Simulation summary

HSE06 + SOC predicts that In for Si in plane 2 (site 1, with 1 Ge and 3 Si as neighbours) at a contact of amorphous Ti0.33(Si,Ge)0.67 on Si0.5Ge0.5, sample 4 has an E_seg (bulk → site) of -1.26 eV and an electron SBH shift of 0.230 eV.
HSE06 + SOC predicts that the S dopant occupying Si site 1 in layer 1 of an amorphous Ti0.50(Si,Ge)0.50 contact to Si0.5Ge0.5 (2 Ge and 2 Si nearest neighbors, sample 11) has an E_seg (bulk → site) of -1.58 eV and an electron SBH shift of -0.110 eV.
r2SCAN (VASP, relaxed) predicts that substitutional As on Si site 7 (5 Ti and 3 Si neighbors) in the film of the amorphous Ti0.50Si0.50/Si contact (sample 11) has an E_seg (bulk → site) of -0.467 eV, an electron SBH shift of 0.000963 eV and a dopant-induced volume change ΔV of 0.918 Å^3.
r2SCAN (VASP, relaxed, force limit: 0.01) gives substitutional B on Si site 11 (5 Ti and 3 Si neighbors) in the film of the amorphous Ti0.33Si0.67/Si contact (sample 4) an E_seg (bulk → site) of -0.703 eV, an electron SBH shift of -0.212 eV and a dopant-induced volume change ΔV of -0.725 Å^3.
r2SCAN (VASP, unrelaxed) gives the B dopant occupying Si site 2 in layer 3 of an amorphous Ti0.62(Si,Ge)0.38 contact to Si0.5Ge0.5 (2 Ge and 2 Si nearest neighbors, sample 1) an E_seg (bulk → site) of -0.175 eV and an electron SBH shift of 0.449 eV.
PET-MAD (a learned potential, unrelaxed) gives substitutional Sb on Si site 3 (1 Ge and 3 Si neighbours) in plane 5 of the a-Ti0.50(Si,Ge)0.50/Si0.5Ge0.5 contact (wide sample 3) an E_seg (bulk → site) of -0.15 eV.
r2SCAN (VASP, relaxed, k points: 4) predicts that arsenic in place of germanium at site 3, coordinated to 1 Ti and 3 Si, inside the amorphous Ti0.50(Si,Ge)0.50 layer contacting the Si0.5Ge0.5 substrate (sample 7) has an E_seg (bulk → site) of -1.07 eV, an electron SBH shift of -0.0961 eV and a dopant-induced volume change ΔV of -0.480 Å^3.
HSE06 + SOC predicts that the Si/amorphous Ti0.50Si0.50 interface (sample 10) with Sn in place of Si at site 2 of layer 1 (neighboring atoms: 2 Ti and 2 Si) has an E_seg (bulk → site) of -0.689 eV and an electron SBH shift of 0.00943 eV.
HSE06 + SOC predicts that the P dopant occupying Si site 1 in layer 4 of an amorphous Ti0.62(Si,Ge)0.38 contact to Si0.5Ge0.5 (2 Ge and 2 Si nearest neighbors, sample 1) has an E_seg (bulk → site) of -0.671 eV and an electron SBH shift of -0.812 eV.
PET-MAD (a learned potential, unrelaxed) predicts that silicon contacted by amorphous Ti0.62Si0.38 (sample 2) with In in place of Si at site 4 of plane 3 (4 neighboring Si atoms) has an E_seg (bulk → site) of -0.541 eV.
r2SCAN (VASP, relaxed) predicts that P for Si in plane 5 (site 8, with 4 Si as neighbours) at a contact of amorphous Ti0.50Si0.50 on Si, wide sample 1 has an E_seg (bulk → site) of -0.204 eV, an electron SBH shift of -0.348 eV and a dopant-induced volume change ΔV of -3.51 Å^3.
HSE06 + SOC predicts that silicon contacted by amorphous Ti0.50Si0.50 (sample 3) with Ga in place of Si at site 1 of plane 4 (4 neighboring Si atoms) has an E_seg (bulk → site) of -1.10 eV and an electron SBH shift of 0.660 eV.
HSE06 (our DFT code, unrelaxed) gives Se for Si in plane 1 (site 2, with 4 Ti and 3 Si as neighbours) at a contact of amorphous Ti0.50Si0.50 on Si, sample 14 an E_seg (bulk → site) of -1.74 eV and an electron SBH shift of 0.00843 eV.
r2SCAN (VASP, relaxed) predicts that Ga substituting for Ge in the amorphous Ti0.50(Si,Ge)0.50 contact film on Si0.5Ge0.5 (site 15 with 5 Ti, 2 Ge and 2 Si neighbors, wide sample 4) has an E_seg (bulk → site) of -0.596 eV, an electron SBH shift of 0.00255 eV and a dopant-induced volume change ΔV of -1.48 Å^3.
r2SCAN (VASP, relaxed) gives Se for Si in the film (site 19, with 7 Ti, 1 Ge and 1 Si as neighbours) at a contact of amorphous Ti0.50(Si,Ge)0.50 on Si0.5Ge0.5, wide sample 2 an E_seg (bulk → site) of -1.85 eV, an electron SBH shift of -0.018 eV and a dopant-induced volume change ΔV of 3.72 Å^3.
r2SCAN (VASP, relaxed) gives the Ge/amorphous Ti0.50Ge0.50 interface (sample 1) with Sb in place of Ge at site 3 of layer 1 (neighboring atoms: 2 Ti and 3 Ge) an E_seg (bulk → site) of -0.777 eV, an electron SBH shift of -0.153 eV and a dopant-induced volume change ΔV of 7.36 Å^3.